Calculations on the (1 0 0) surface plane of monoclinic intermetallic MgBi2 (C2/m) (10.2-Å-thick slab) with vdW-DF3-opt2 yield a WF of 4.42 eV. Calculations on a Ge_Se center in zinc-blende BeSe (F-43m) (1 out of 27) with PBEsol+SOC yield a total spin moment per cell of 1.982 Bohr magnetons, a largest local spin magnetic moment μ_spin of 0.507 Bohr magnetons and a maximum on-site orbital magnetic moment (absolute value) of 0.035 Bohr magnetons. With r2SCAN, we obtain for Au substituting for Mo (11-fold site) in Mo3Al8 (C2/m) (11.1% Au) an a-axis length of 9.096 angstrom, a cell length b of 3.676 angstrom, a unit-cell parameter c of 10.08 angstrom, a mean dopant-site bond length (CN = 11) of 2.796 angstrom and a change in cell volume per atom of 0.617 %. With PBEsol, we obtain for the (0 1 0) surface plane of orthorhombic NbSi2C3 (Imm2) (9.7-Å-thick slab) a WF of 5.42 eV. Calculations on the (010) surface of Ti3Se (Cmcm) (14.1 Å film) with r2SCAN+D3(BJ)-ATM yield a surface energy per unit area of 2.40 J/m². With PBEsol, we obtain for the (10-10) surface plane of hexagonal scandium cobalt silicide (Sc2Co3Si) (P63/mmc) (12.9-Å-thick slab) an average nearest-neighbor distance of 2.443 angstrom, a geometric slab thickness excluding atomic radii of 11.51 angstrom and a smallest interatomic separation of 2.297 angstrom. Calculations on monoclinic cadmium manganese bromide (CdMn2Br6) (C2/m) with r2SCAN+rVV10 yield a largest local spin magnetic moment μ_spin of 4.519 Bohr magnetons. Calculations on the (1 0 0) surface plane of monoclinic intermetallic In8Sn3 (C2/m) (10.2-Å-thick slab) with GAM yield a N(E) within ~0.2 eV of EF of 0.455 states/eV per atom. With PET-OMAD-S (machine-learned potential), we obtain for Y5GaSe4 (I4/m) a mean atomic volume of 23.4 A^3/atom. Calculations on Ag substituting for Hg in Mg3HgZn2Te6 (P3m1) (1 in 4) with PBEsol+D3(BJ) (remark: doubtful: the moment doesn't fit the electron count, so bands are partly filled on this k-mesh) yield a total spin moment per cell of 0.555 Bohr magnetons and a largest local spin magnetic moment μ_spin of 0.111 Bohr magnetons. Calculations on the (1 0 0) surface plane of tetragonal intermetallic Sc3Pd2 (P4/mbm) (7.3-Å-thick slab) with PBEsol+DMFT yield a largest long-lived d-shell local moment in the paramagnetic state of 0.014 Bohr magnetons, a largest instantaneous d-electron local moment of 0.716 Bohr magnetons and a quasi-particle mass in units of the bare band mass of 1.001. Calculations on Ga substituting for Mo in MoN (P3m1) (1 in 18) with PBEsol yield a N(E) within ~0.4 eV of EF of 0.523 states/eV per atom. Calculations on a P_O center (next to 1 Ge and 1 Hf) in trigonal Sr3HfGe2O9 (P-3m1) (1 out of 27) with r2SCAN yield a theoretical HOMO-LUMO gap of 1.078 eV. Calculations on monoclinic intermetallic Mn4FeNi5 (C2/m) with r2SCAN yield a magnetization M of 2.29 μB/atom. With HSE06, we obtain for a P_O center (2-fold site) in orthorhombic palladium mercury rhodium oxide (PdHgRh2O6) (Cmmm) (1 out of 18) a substitutional energy of 1.84 eV. Calculations on the (100) surface of ScIn2AlN4 (I-4) (4.8 Å film) with r2SCAN yield an IP of 4.40 eV. With LDA, we obtain for the (10-10) surface of Y3Ni2CuAl3 (P-62m) (18.1 Å film) a N(E) within ~0.2 eV of EF of 0.734 states/eV per atom. Calculations on a neutral Al vacancy in Al2O3 (Cm) (30-atom cell) with r2SCAN yield a total spin moment per cell of 3 Bohr magnetons. With HISS, we obtain for orthorhombic intermetallic Hf2Zn3 (Cmcm) a N(E) within ~0.2 eV of EF of 0.486 states/eV per atom. Calculations on the (110) surface of TiRuCoGe (F-43m) (4.2 Å film) with PBEsol yield a WF of 4.37 eV. With PBEsol, we obtain for a V_Sn× center in hexagonal tin cobalt germanide (SnCo3Ge2) (P6/mmm) (pure-element reservoirs, 36-atom supercell) an energy of formation of 3.50 eV. Calculations on a Bi_Mo center (site 1 of 2) in trigonal molybdenum vanadium tin sulfide (Mo2VSnS8) (P3m1) (1 out of 6) with r2SCAN+rVV10 (remark: doubtful) yield a total spin moment per cell of 3.499 Bohr magnetons. With HSE06, we obtain for a V_Ga× center (site 3 of 3) in orthorhombic intermetallic Mg6Ga5Al (Immm) (pure-element reservoirs, 36-atom supercell) (remark: doubtful: it includes the strain energy of another functional's geometry) an energy of formation of 1.03 eV. Calculations on monoclinic ordered CdS0.75Te0.25 (Cm) with r2SCAN+rVV10 yield a formation energy per atom of -0.72 eV per atom. Calculations on the (1 0 0) surface plane of monoclinic intermetallic YNiZn3 (P21/m) (12.1-Å-thick slab) with HSE06 yield a WF of 3.35 eV. Calculations on Cd substituting for Al in CaMgAl4 (F-43m) (3.12% Cd) with HSE06 yield a N(E) within ~0.4 eV of EF of 0.426 states/eV per atom. With PBEsol, we obtain for a (10-10) film of Pd2AuCuSn4 (about 11 Å thick, with Sb for the outermost Sn) a WF of 4.66 eV. Calculations on monoclinic ordered NiGe0.5Si0.5 (P21/m) with PBEsol yield a mean atomic volume of 12.5 A^3/atom. Calculations on a Na_Y center (site 1 of 2) in cubic Y2O3 (1 out of 16) with rev-vdW-DF2 yield a total spin moment per cell of 1.999 Bohr magnetons and a largest local spin magnetic moment μ_spin of 0.129 Bohr magnetons. Calculations on Ir4Pt4CuNi5 (P-1) with PET-OMat-S (machine-learned potential) yield a formation energy per atom of 0.00 eV per atom. Calculations on a Mg_Zn center (site 2 of 3) in orthorhombic lanthanum zinc aluminum silicide (La2Zn4Al3Si) (C222) (1 out of 12) with r2SCAN yield a substitutional energy of 0.65 eV. With HISS, we obtain for the (1 0 0) surface plane of tetragonal intermetallic Mg2Pd (I4/mcm) (12.6-Å-thick slab) a WF of 3.34 eV.